Simulation summary

Formula, Case, Method, Remark, Result
a-In-Ga-O (cation ratio In:Ga = 1:5), "Ga atom (bonded to 4 O at 1.80 to 1.88 Å) (the lower in coupling of 2 such), quenched sample no. 4, free of defects", r2SCAN, such values missed their lab check; a learned potential made the glass, nuclear quadrupole coupling constant C_Q of ⁷¹Ga 14.2 MHz; η_Q 0.79
Ga2O3 in the amorphous phase, "Ga atom (bonded to 5 O; 3.71 Å from the defect) at an O vacancy holding one H (charge +1; as H on metal; the missing O was bonded to 3 Ga; nearest metals Ga at 1.7 Å, Ga at 1.9 Å, Ga at 2.8 Å, Ga at 2.9 Å and Ga at 3.2 Å)", r2SCAN, such values missed their lab check; a learned potential made the glass, nuclear quadrupole coupling constant C_Q of ⁷¹Ga 17.8 MHz; η_Q 0.33
a-Ga-Zn-O (cation ratio Ga:Zn = 2:1), "Ga atom (bonded to 4 O; 3.90 Å from the defect) at interstitial H (charge +1; as a hydroxyl; nearest metals Ga at 2.4 Å, Zn at 2.5 Å, Zn at 2.6 Å, Ga at 2.8 Å and Ga at 3.1 Å)", LAK on r2SCAN geometries, such values missed their lab check; a learned potential made the glass, nuclear quadrupole coupling constant C_Q of ⁷¹Ga -12.1 MHz
amorphous In-Ga-Zn oxide (In:Ga:Zn = 2:3:1), "Ga atom (bonded to 5 O; 3.05 Å from the defect) at an O vacancy (charge +2; the missing O was bonded to 1 In and 2 Ga; nearest metals Ga at 2.3 Å, Ga at 2.4 Å, In at 2.6 Å, Zn at 2.8 Å and Ga at 3.1 Å)", LAK on r2SCAN geometries, such values missed their lab check; a learned potential made the glass; includes a lasting rearrangement of the glass, nuclear quadrupole coupling constant C_Q of ⁷¹Ga 15.1 MHz
a-In-Ga-O (cation ratio In:Ga = 1:1), "Ga atom (bonded to 4 O; 3.72 Å from the defect) at interstitial H (charge -1; as H on metal; nearest metals In at 1.8 Å, In at 2.0 Å, Ga at 3.1 Å, Ga at 3.5 Å and Ga at 3.7 Å)", LAK on r2SCAN geometries, such values missed their lab check; a learned potential made the glass; usually not the lowest form at this charge, nuclear quadrupole coupling constant C_Q of ⁷¹Ga -14.7 MHz
a-Ga-Zn-O (cation ratio Ga:Zn = 1:1), "Ga atom (with a share of the trapped electrons; neighbours O at 1.86, 1.93 and 2.02 Å; nearest metal Zn at 2.50 Å; 3.48 Å from the defect) at interstitial H (charge -1; as a hydroxyl; nearest metals Zn at 2.4 Å, Zn at 2.4 Å, Zn at 2.6 Å, Zn at 2.7 Å and Zn at 3.2 Å)", HSE06 on r2SCAN geometries, such values missed their lab check; a learned potential made the glass; metals trap two of the electrons; includes a lasting rearrangement of the glass, nuclear quadrupole coupling constant C_Q of ⁷¹Ga -31.1 MHz; η_Q 0.64
a-In-Ga-O (cation ratio In:Ga = 1:2), "Ga atom (bonded to 4 O; 3.71 Å from the defect) at an O vacancy holding one H (charge -1; as H on metal; the missing O was bonded to 3 Ga; nearest metals Ga at 1.6 Å, Ga at 2.1 Å, Ga at 2.9 Å, In at 3.1 Å and In at 3.4 Å)", r2SCAN, "such values missed their lab check; a learned potential made the glass; metals trap two of the electrons, and in HSE06 such forms are almost never as stable as charge +1; includes a lasting rearrangement of the glass", nuclear quadrupole coupling constant C_Q of ⁷¹Ga -14.9 MHz; η_Q 0.73
amorphous In-Ga-Zn oxide (In:Ga:Zn = 1:4:1), "Ga atom (bonded to 4 O; to 5 O without the defect; 2.73 Å from the defect) at interstitial H (charge +1; as a hydroxyl; nearest metals Ga at 2.3 Å, Zn at 2.4 Å, Zn at 2.4 Å, Ga at 2.7 Å and Ga at 3.0 Å)", LAK on r2SCAN geometries, such values missed their lab check; a learned potential made the glass, nuclear quadrupole coupling constant C_Q of ⁷¹Ga 26.9 MHz
amorphous In-Ga-Zn-O (In:Ga:Zn = 4:2:3), "Ga atom (neighbours O at 1.81, 1.84 and 1.90 Å; H at 1.59 Å; nearest metal Zn at 2.95 Å; 1.59 Å from the defect) at an O vacancy holding one H (charge -1; as H on metal; the missing O was bonded to 2 In and 1 Ga; nearest metals In at 1.8 Å, In at 1.8 Å, Ga at 2.1 Å, In at 3.1 Å and Ga at 3.2 Å)", HSE06 on r2SCAN geometries, "such values missed their lab check; a learned potential made the glass; it may ionize in a larger cell; metals trap two of the electrons, and in HSE06 such forms are almost never as stable as charge +1", nuclear quadrupole coupling constant C_Q of ⁷¹Ga 31.1 MHz; η_Q 0.43
a-Ga-Zn-O (cation ratio Ga:Zn = 1:2), "Ga atom (bonded to 4 O; 2.40 Å from the defect) at interstitial H (charge -1; as H on metal; nearest metals Ga at 1.6 Å, Ga at 2.4 Å, Zn at 3.0 Å, Zn at 3.2 Å and Zn at 3.3 Å)", HSE06 on r2SCAN geometries, such values missed their lab check; a learned potential made the glass; usually not the lowest form at this charge; includes a lasting rearrangement of the glass, nuclear quadrupole coupling constant C_Q of ⁷¹Ga 20.5 MHz
amorphous In-Ga-Zn-O (In:Ga:Zn = 1:3:6), "Ga atom (bonded to 4 O; 3.68 Å from the defect) at an O vacancy (charge 0; the missing O was bonded to 2 Ga and 1 Zn; nearest metals Ga at 1.0 Å, Ga at 2.0 Å, Zn at 2.4 Å, Zn at 3.1 Å and Zn at 3.6 Å)", HSE06 on r2SCAN geometries, such values missed their lab check; a learned potential made the glass, nuclear quadrupole coupling constant C_Q of ⁷¹Ga -12.3 MHz
amorphous In-Ga-Zn-O (In:Ga:Zn = 1:3:2), "Ga atom (bonded to 5 O at 1.87 to 2.02 Å), quenched sample no. 8, free of defects", HSE06 on r2SCAN geometries, such values missed their lab check; a learned potential made the glass, nuclear quadrupole coupling constant C_Q of ⁷¹Ga 10.2 MHz
amorphous In-Ga oxide (In:Ga = 2:1), "Ga atom (bonded to 6 O; to 5 O without the defect; 2.41 Å from the defect) at interstitial H (charge +1; as a hydroxyl; nearest metals Ga at 2.4 Å, In at 2.6 Å, Ga at 2.9 Å, In at 2.9 Å and In at 3.1 Å)", r2SCAN, such values missed their lab check; a learned potential made the glass, nuclear quadrupole coupling constant C_Q of ⁷¹Ga 17.3 MHz; η_Q 0.33
a-InGaZnO4 model prepared by cooling at 3 K/ps, "Ga atom (with a share of the trapped electrons; neighbours O at 1.93, 2.03, 2.03 and 2.07 Å; nearest metal Ga at 2.60 Å; 1.21 Å from the defect) at an O vacancy with one H 3.7 Å away (charge -1; as H on metal; the missing O was bonded to 1 In, 1 Ga and 2 Zn; the metals nearest to the vacant site are Ga at 1.2 Å, Ga at 1.7 Å, Ga at 2.8 Å, Zn at 3.0 Å and In at 3.3 Å)", LAK on r2SCAN geometries, "such values missed their lab check; a learned potential made the glass; it may ionize in a larger cell; metals trap two of the electrons, and in HSE06 such forms are almost never as stable as charge +1; the sign means little, as η is near 1", nuclear quadrupole coupling constant C_Q of ⁷¹Ga -13.8 MHz; η_Q 0.82
a-Ga-Zn-O (cation ratio Ga:Zn = 5:1), "Ga atom (with a share of the trapped electrons; neighbours O at 1.84, 1.89 and 1.93 Å; nearest metal Ga at 2.39 Å; 2.46 Å from the defect) at an O vacancy holding one H (charge -1; as H on metal; the missing O was bonded to 3 Ga; nearest metals Ga at 1.9 Å, Ga at 2.0 Å, Ga at 2.5 Å, Ga at 2.9 Å and Zn at 3.0 Å)", HSE06 on r2SCAN geometries, such values missed their lab check; a learned potential made the glass; metals trap two of the electrons; includes a lasting rearrangement of the glass, nuclear quadrupole coupling constant C_Q of ⁷¹Ga 19.5 MHz; η_Q 0.60
amorphous In-Ga-Zn-O (In:Ga:Zn = 2:1:2), "Ga atom (bonded to 4 O; 3.57 Å from the defect) at an O vacancy with one H 3.5 Å away (charge -1; as H on metal; the missing O was bonded to 1 In, 1 Ga and 1 Zn; the metals nearest to the vacant site are Zn at 1.7 Å, In at 1.9 Å, In at 2.4 Å, Zn at 3.3 Å and In at 3.4 Å)", r2SCAN, "such values missed their lab check; a learned potential made the glass; it may ionize in a larger cell; metals trap two of the electrons, and in HSE06 such forms are almost never as stable as charge +1", nuclear quadrupole coupling constant C_Q of ⁷¹Ga -6.2 MHz; η_Q 0.33
amorphous In-Ga-Zn oxide (In:Ga:Zn = 5:1:3), "Ga atom (bonded to 4 O; to 5 O without the defect; 3.18 Å from the defect) at interstitial H (charge -1; as a hydroxyl; nearest metals Zn at 2.4 Å, Zn at 2.5 Å, In at 2.7 Å, In at 3.0 Å and Zn at 3.1 Å)", r2SCAN, "such values missed their lab check; a learned potential made the glass; it may ionize in a larger cell; metals trap two of the electrons, and in HSE06 such forms are almost never as stable as charge +1; the sign means little, as η is near 1", nuclear quadrupole coupling constant C_Q of ⁷¹Ga -11.6 MHz; η_Q 0.94
a-Ga-Zn-O (cation ratio Ga:Zn = 1:5), "Ga atom (bonded to 4 O; 3.25 Å from the defect) at an O vacancy (charge +2; the missing O was bonded to 1 Ga and 3 Zn; nearest metals Ga at 2.0 Å, Zn at 2.1 Å, Zn at 2.6 Å, Zn at 2.7 Å and Ga at 3.2 Å)", r2SCAN, such values missed their lab check; a learned potential made the glass, nuclear quadrupole coupling constant C_Q of ⁷¹Ga 27.3 MHz; η_Q 0.32